First-principles data

| compound | case | method | remark | harmonic wavenumber [cm-1] |
|---|---|---|---|---|
| α-cristobalite SiO₂(101) with a single-silanol density of 4.9 nm⁻² | band of the antisymmetric Ru-C stretch of CH bonded to two C and Ru (mixed with the skeletal bend at CH bonded to two C and Ru; one mode per cell) at the reacting site before the step O-Ru(C5H5)* + H2O + H2O → O-Ru(OH)* + CpH + H2O (earlier: RuCp2 binds at O-H and loses Cp as CpH), 1.6 nm² cell | rev-vdW-DF2 | such values missed their lab check in r2SCAN+rVV10 | 466 |